Within r2SCAN+rVV10 with HSE06 band edges, Fm-3m Pt(110) on Fd-3m Bi2Sn2O7(110) (remark: this method failed a lab check: a barrier's change between two metals on one substrate) is found to have a Schottky barrier to the conduction band of 1.27 eV and a Schottky barrier to the valence band of 2.24 eV.

In(101) [I4/mmm]/AgAlO₂(101̄0) [P6₃/mmc] was studied in r2SCAN+rVV10 with HSE06 band edges (remark: this method failed a lab check: a barrier's change between two metals on one substrate), where its Schottky barrier to the conduction band equals 0.730 eV and its Schottky barrier to the valence band equals 2.15 eV.

Within r2SCAN+rVV10 with HSE06 band edges, HfSi(110) [Pnma]/C(100) [Fd3̄m], lattice match 3 (remark: this method failed a lab check: a barrier's change between two metals on one substrate) is found to have a Schottky barrier to the conduction band of 3.50 eV and a Schottky barrier to the valence band of 1.81 eV.

Within r2SCAN+rVV10 with HSE06 band edges, Fe(100) [Im3̄m]/ZnAl₂O₄(100) [Fd3̄m] (remark: this method failed a lab check: a barrier's change between two metals on one substrate) is found to have a Schottky barrier to the conduction band of 3.68 eV and a Schottky barrier to the valence band of 2.36 eV.

Within r2SCAN with HSE06 band edges, Zn on top of ZnS(110) (remark: this method failed a lab check: a barrier's change between two contacts on one III–V crystal; this method failed a lab check: a barrier's change between two nitrides or other such compounds on Si or Ge) is found to have a Schottky barrier to the conduction band of 1.30 eV and a Schottky barrier to the valence band of 2.05 eV.

Within r2SCAN with HSE06 band edges, W on top of CdTe(001) (remark: this method failed a lab check: a barrier's change between two contacts on one III–V crystal; this method failed a lab check: a barrier's change between two nitrides or other such compounds on Si or Ge) is found to have a Schottky barrier to the conduction band of 0.701 eV and a Schottky barrier to the valence band of 0.542 eV. Measurements on W on CdTe find a Schottky barrier for holes of 1.05 eV.

C(0001) [P6₃/mmc]/Si₃N₄(0001) [P6₃/m], lattice match 2 was studied in r2SCAN+rVV10 with HSE06 band edges (remark: this method failed a lab check: a barrier's change between two metals on one substrate), where its Schottky barrier to the conduction band equals 3.93 eV and its Schottky barrier to the valence band equals 1.86 eV. In experiments on the interface of C with Si3N4, the valence band offset is 2.7 eV (C's edge is the higher, film, C is epitaxial graphene on 6H-SiC, XPS).

the tetragonal zirconia-structured HfO₂(101)/TiAl(101) interface was studied in r2SCAN+rVV10 with HSE06 band edges, where its Schottky barrier to the conduction band equals 1.83 eV.

Ni₂Si(100) [Pnma]/CuI(110) [F4̄3m] was studied in r2SCAN+rVV10 with HSE06 band edges (remark: this method failed a lab check: a barrier's change between two metals on one substrate), where its Schottky barrier to the conduction band equals 1.60 eV and its Schottky barrier to the valence band equals 0.952 eV.

Cu(111)/ML MoTe₂ was studied in r2SCAN+rVV10 with HSE06 band edges (remark: this method failed a lab check: a barrier's change between two contacts, against spectra), where its Schottky barrier to the conduction band equals 0.556 eV and its Schottky barrier to the valence band equals 0.820 eV.

Fm-3m Al(100) on R-3c FeBO3(10-14) was studied in r2SCAN+rVV10 with HSE06 band edges (remark: this method failed a lab check: a barrier's change between two metals on one substrate), where its Schottky barrier to the conduction band equals 1.01 eV and its Schottky barrier to the valence band equals 2.72 eV.

Within r2SCAN+rVV10 with HSE06 band edges, Au(100) [Fm3̄m]/CsBr(110) [Pm3̄m], lattice match 2 (remark: this method failed a lab check: a barrier's change between two metals on one substrate) is found to have a Schottky barrier to the conduction band of 2.82 eV and a Schottky barrier to the valence band of 2.74 eV.

Within r2SCAN+rVV10 with HSE06 band edges, Cr(100) [Im3̄m]/CaS(100) [Fm3̄m] (remark: this method failed a lab check: a barrier's change between two metals on one substrate) is found to have a Schottky barrier to the conduction band of 0.166 eV and a Schottky barrier to the valence band of 3.23 eV.

Within r2SCAN+rVV10 with HSE06 band edges, CoPt(100) [P4/mmm]/ZnS(110) [F4̄3m] (remark: this method failed a lab check: a barrier's change between two metals on one substrate) is found to have a Schottky barrier to the conduction band of 1.46 eV and a Schottky barrier to the valence band of 1.94 eV.

Pb(110) [Fm3̄m]/AlGaN₂(100) [Pmc2₁] [wurtzite (11-20)], lattice match 3 was studied in r2SCAN+rVV10 with HSE06 band edges (remark: this method failed a lab check: a barrier's change between two metals on one substrate), where its Schottky barrier to the conduction band equals 1.94 eV and its Schottky barrier to the valence band equals 2.45 eV.

Within r2SCAN+rVV10 with HSE06 band edges, Pt(111) [Fm3̄m]/InN(0001)B [P6₃mc], lattice match 2 (remark: this method failed a lab check: a barrier's change between two metals on one substrate) is found to have a Schottky barrier to the conduction band of -0.639 eV and a Schottky barrier to the valence band of 1.32 eV.